compound; symmetry; case; method; remark; result
anatase TiO2 (I41/amd) with F on 0.781% of the O sites (4.6×10²⁰ cm⁻³); -; periodic array of neutral dopants, at the undoped r2SCAN lattice, no spin-orbit coupling; TASK on r2SCAN geometries; not checked against measurements; calculated intrinsic band gap of the host material 2.993 eV
ruthenium; P63/mmc; gallium atoms randomly occupying ruthenium lattice sites, 3.1 defects per 100 lattice sites; DFT-PBEsol; -; "density 12.5 g cm⁻³; (V − V_perfect)/V_perfect at equal number of lattice sites (uncertainty ≥ 0.5 pp) 0.2 %"
loss of one Br atom from adsorbed SiHBr2 to the surface, forming SiHBr* and Br*, on Si-terminated WSi2(112) in the tetragonal phase; -; -; harmonic transition-state theory on optB88-vdW//rev-vdW-DF2; "the same calculation in rev-vdW-DF2 missed its lab check on barriers; the surface itself rearranges; no saddle, as the path falls straight to the products"; log10 of the backward rate constant in site⁻¹ s⁻¹ at 300 °C and unit coverages 6.5
the gas-phase ligand exchange BCl(CH3)2 + Al(CH3)3 → B(CH3)3 + Al(CH3)2Cl; -; -; ωB97X-D3(BJ); -; "length of the reacting B–Cl bond in the first reactant 1.78 Å; Mayer bond order of the reacting B-Cl bond in the first reactant 1.27; net charge on the B atom in reactant 1 by Hirshfeld partitioning 0.20 e; bond distance d(Al–C) (reactant 2, reacting bond) 1.96 Å; Mayer bond index for the Al-C bond that reacts in the second reactant 1.05; Hirshfeld charge of the aluminum atom in the second reactant 0.59 e"
dimerized Si(100) (2×1) with a monolayer of F, one on each dimer atom; -; "surface Si atom (bonded to F and 2 Si, and to O of the adsorbate; 1.4 Å below the adsorbate-free surface's top heavy atom) beside reacted CO2 (inserted into a surface Si-Si bond), adsorbed at a surface density of 0.85 × 10¹⁴ per cm²"; r2SCAN on r2SCAN+rVV10 geometries; other products may be lower; "Bader effective charge of silicon in the ground state 1.64 e; final-state partial charge on Si from Bader analysis, including the charge of the core hole 0.90 e"
aqueous cleavage of the Si-O bond of Si(CH3)2-O in the ring Si(CH3)2O(SiH2O)3 (a cluster model of a low-k organosilicate) by water (helped by H3PO4); -; adduct-free direct pathway, 1 M etchant, 3 added explicit waters; LC-ωPBE-D3(BJ)/SMD//B3LYP-D4; this method missed its lab check; "Gibbs energy of activation at 25 °C taken as the largest increase from the reactants or any preceding minimum 98.7 kJ/mol; log10 of the pseudo-first-order Eyring rate constant per bond in s⁻¹ at 25 °C and 1 mol/L etchant -4.5"
AlH(CH3)2 adsorbed on Al/Co-terminated CoAl(110) precovered with 14.3 Al per nm²; -; 0.91 nm² cell; optB88-vdW//rev-vdW-DF2; "the same calculation in rev-vdW-DF2 missed its lab check on clean surfaces; it may split as it lands"; adsorption energy E_ads (negative = bound) -1.76 eV
MgZnO2 (Pmc21) with Sb on 12.5% of the Zn sites (2.6×10²¹ cm⁻³); -; ordered alloy, periodic array of neutral dopants, at the undoped r2SCAN lattice, site symmetry m, no spin-orbit coupling; HSE06 on r2SCAN geometries; "not checked against measurements; the host is distorted throughout the cell; another form is close in energy, and other methods may prefer it"; "mean energy of the minority-spin Sb p level in the conduction band (above the valence band edge) 5.83 eV; bottom of the minority-spin Sb p level in the conduction band (above the valence band edge) 4.85 eV; top of the minority-spin Sb p level in the conduction band (above the valence band edge) 6.84 eV; filling of the minority-spin Sb p level in the conduction band 0.0 %; share on Sb of the minority-spin Sb p level in the conduction band 43 %"